DFT results

rev-vdW-DF2 gives the Si-terminated Mo₃Si(110) surface with one Si atom at 3.2 Å depth replaced by Sn a Sn height above the topmost atoms of the clean surface of -3.18 Å, a displacement Δr of Sn from its nominal lattice site of 0.05 Å, a shortest Sn–Mo distance of 2.73 Å, a net Bader charge of Sn of -0.20 e and a max. host atom displacement of 0.14 Å. rev-vdW-DF2 gives a single substitutional Sn impurity in the surface plane of Rh(111) a Sn height above the topmost atoms of the clean surface of 0.41 Å, a displacement Δr of Sn from its nominal lattice site of 0.41 Å, a shortest Sn–Rh distance of 2.76 Å, a net Bader charge of Sn of 0.60 e and a max. host atom displacement of 0.04 Å. rev-vdW-DF2 predicts that Co/Si-terminated CoSi(100) with one Co atom 0.1 Å below the surface replaced by Sn (Sn relaxes off the site) (remark: metastable, as the impurity lies lower away from the site) has a Sn height above the topmost atoms of the clean surface of 1.10 Å, a displacement Δr of Sn from its nominal lattice site of 1.20 Å, a shortest Sn–Si distance of 2.69 Å, a shortest Sn–Co distance of 3.00 Å, a net Bader charge of Sn of 0.36 e and a max. host atom displacement of 0.17 Å. rev-vdW-DF2 gives Sn_Ir in IrAl(110) (Al/Ir-terminated, site depth 4.4 Å) a Sn height above the topmost atoms of the clean surface of -4.27 Å, a displacement Δr of Sn from its nominal lattice site of 0.16 Å, a shortest Sn–Al distance of 2.76 Å, a shortest Sn–Ir distance of 2.88 Å, a net Bader charge of Sn of -0.03 e and a max. host atom displacement of 0.26 Å. rev-vdW-DF2 gives Ni-terminated δ-Ni₂Si(100) with Sn substituted for one Si atom 3.5 Å below the surface (axes b < a < c) a Sn height above the topmost atoms of the clean surface of -3.41 Å, a displacement Δr of Sn from its nominal lattice site of 0.12 Å, a shortest Sn–Ni distance of 2.44 Å, a net Bader charge of Sn of 0.49 e and a max. host atom displacement of 0.34 Å. rev-vdW-DF2 gives a single substitutional Sn impurity in the surface plane of Mo(111) a Sn height above the topmost atoms of the clean surface of 0.47 Å, a displacement Δr of Sn from its nominal lattice site of 0.47 Å, a shortest Sn–Mo distance of 2.89 Å, a net Bader charge of Sn of -0.12 e and a max. host atom displacement of 0.07 Å. rev-vdW-DF2 predicts that the Sn_Ru substitutional defect in the outermost plane of the stepped Ru(101̄5) facet has a Sn height above the topmost atoms of the clean surface of 0.38 Å, a displacement Δr of Sn from its nominal lattice site of 0.38 Å, a shortest Sn–Ru distance of 2.80 Å, a net Bader charge of Sn of 0.28 e and a max. host atom displacement of 0.10 Å. rev-vdW-DF2 gives Sn in place of one Al atom in the top plane of the Al-terminated RuAl(100) surface a Sn height above the topmost atoms of the clean surface of 0.68 Å, a displacement Δr of Sn from its nominal lattice site of 0.68 Å, a shortest Sn–Ru distance of 2.85 Å, a shortest Sn–Al distance of 3.08 Å, a net Bader charge of Sn of 0.08 e and a max. host atom displacement of 0.03 Å. rev-vdW-DF2 gives one tin atom replacing a host atom 1.9 Å beneath the (0001) face of ferromagnetic cobalt a Sn height above the topmost atoms of the clean surface of -1.90 Å, a displacement Δr of Sn from its nominal lattice site of 0.05 Å, a shortest Sn–Co distance of 2.55 Å, a net Bader charge of Sn of 0.42 e, a change in the slab's magnetic moment of -3.4 μB and a max. host atom displacement of 0.21 Å. rev-vdW-DF2 predicts that Sn in place of one Al atom 5.5 Å below the Al-terminated γ-TiAl(110) surface (indices of the four-atom cell) has a Sn height above the topmost atoms of the clean surface of -5.51 Å, a displacement Δr of Sn from its nominal lattice site of 0.03 Å, a shortest Sn–Al distance of 2.84 Å, a shortest Sn–Ti distance of 2.88 Å, a net Bader charge of Sn of -1.46 e and a max. host atom displacement of 0.10 Å. rev-vdW-DF2 predicts that the Sn_W defect 4.6 Å below the W(100) surface has a Sn height above the topmost atoms of the clean surface of -4.63 Å, a displacement Δr of Sn from its nominal lattice site of 0.02 Å, a shortest Sn–W distance of 2.80 Å, a net Bader charge of Sn of -0.01 e and a max. host atom displacement of 0.09 Å. rev-vdW-DF2 gives Sn in place of one Si atom in the top plane of the Si-terminated MnP-type RhSi(011) surface (axes b < a < c) a Sn height above the topmost atoms of the clean surface of 0.68 Å, a displacement Δr of Sn from its nominal lattice site of 0.68 Å, a shortest Sn–Rh distance of 2.68 Å, a shortest Sn–Si distance of 2.85 Å, a net Bader charge of Sn of 0.51 e and a max. host atom displacement of 0.12 Å.